When the reaction O-H* + Ru(tmm)(CO)3 → O-Ru(CO)3(tmm·H)* (Ru(tmm)(CO)3 = tricarbonyl(trimethylenemethane)ruthenium) at a full inhibitor layer of butyl(dimethylamino)dimethylsilane (bound by SiMe2(nBu)(NMe2) + H* → SiC6H15* + C2H7N; 2.1 per nm²) on a-SiO<sub>2</sub> with a surface OH coverage of 4.1 per nm² (1.45 nm² supercell, gas pressure 10 Pa) is calculated with transition-state theory on ωB97M-V//r²SCAN+rVV10 (remark: not checked against measurements; from a constrained structure, not a true saddle; one patch of a glass that a learned potential made; the slab has a lower form; with estimated vibrations), the Arrhenius activation energy of the reaction from the adsorbed state at 250 °C is 1.53 eV, the log10(k/s⁻¹) from the adsorbed state at 250 °C is -2.8, the log10 k<sub>r</sub> (reverse reaction, k<sub>r</sub> in s⁻¹) at 250 °C is 2.0 and the log10 of the forward rate per site in s⁻¹ at 250 °C, ignoring the reverse reaction is -12.7.
We ran transition-state theory on optB88-vdW//r²SCAN+rVV10 on the reaction N-H* + HfCp(NMe2)3 → N-Hf(C5H5)(NMe2)2* + HNMe2 (HfCp(NMe2)3 = (cyclopentadienyl)tris(dimethylamido)hafnium) at a full inhibitor layer of acetic acid (bound by AcOH + NH2* → C2H3O2* + NH3; 4.3 per nm²) on amorphous Si<sub>3</sub>N<sub>4</sub> surface with 4.3 NH<sub>2</sub> nm⁻² and 4.3 NH nm⁻² (1.16 nm² supercell, gas pressure 10 Pa) (remark: not checked against measurements; from a constrained structure, not a true saddle; its edge-sharing tetrahedra may be unusually reactive; one patch of a glass that a learned potential made; the slab has a lower form; with estimated vibrations) and found that its Arrhenius activation energy of the reaction from the adsorbed state at 250 °C is 2.04 eV, its log10(k/s⁻¹) from the adsorbed state at 250 °C is -8.7 and its lg of the reactive collision probability at the surface at 250 °C is -20.1.
We ran transition-state theory on r²SCAN+rVV10 on the reaction [C2H3O2]* + Ru(tmm)(CO)3 → [C2H3O2]Ru(tmm)(CO)2* + CO (Ru(tmm)(CO)3 = tricarbonyl(trimethylenemethane)ruthenium) at a full inhibitor layer of acetic acid (bound by AcOH + OH* → C2H3O2* + H2O; 5.4 per nm²), less one molecule per cell, on a-Al<sub>2</sub>O<sub>3</sub> with a surface OH coverage of 7.2 per nm² (1.11 nm² supercell, gas pressure 10 Pa) (remark: not checked against measurements; an unconfirmed saddle; one patch of a glass that a learned potential made; the reference layer relaxed to a lower form; the slab has a lower form; with estimated vibrations) and found that its Arrhenius activation energy of the reaction from the adsorbed state at 250 °C is 1.84 eV, its log10 A (s⁻¹), reaction from the adsorbed state, 250 °C is 12.0, its log10(k/s⁻¹) from the adsorbed state at 250 °C is -5.8, its log10 k<sub>r</sub> (reverse reaction, k<sub>r</sub> in s⁻¹) at 250 °C is 5.9 and its lg of the reactive collision probability at the surface at 250 °C is -19.0.
We ran transition-state theory on r²SCAN+rVV10 on the reaction WF6 → WF5* + F* on Ru (0001), bare (1.01 nm² supercell, gas pressure 10 Pa) (remark: this method missed its lab check on sticking probabilities; a higher saddle may lie on the way) and found that its Arrhenius activation energy of the reaction from the adsorbed state at 250 °C is 0.02 eV, its log10 A (s⁻¹), reaction from the adsorbed state, 250 °C is 12.9, its log10(k/s⁻¹) from the adsorbed state at 250 °C is 12.6, its log10 k<sub>r</sub> (reverse reaction, k<sub>r</sub> in s⁻¹) at 250 °C is 8.9 and its log10 of the forward rate per site in s⁻¹ at 250 °C, ignoring the reverse reaction is 4.1.
We ran transition-state theory on ωB97M-V//r²SCAN+rVV10 on the reaction Ru(tmm)(CO)3 → Ru(tmm)(CO)2* + CO (Ru(tmm)(CO)3 = tricarbonyl(trimethylenemethane)ruthenium) on a-HfO<sub>2</sub> with a surface OH coverage of 6.7 per nm² (1.19 nm² supercell, gas pressure 10 Pa) (remark: r2SCAN+rVV10 missed its lab check on sticking probabilities; one patch of a glass that a learned potential made; with estimated vibrations) and found that its Arrhenius activation energy of the reaction from the adsorbed state at 250 °C is 1.62 eV, its log10(k/s⁻¹) from the adsorbed state at 250 °C is -3.0, its log10 k<sub>r</sub> (reverse reaction, k<sub>r</sub> in s⁻¹) at 250 °C is 6.7 and its lg of the reactive collision probability at the surface at 250 °C is -12.1.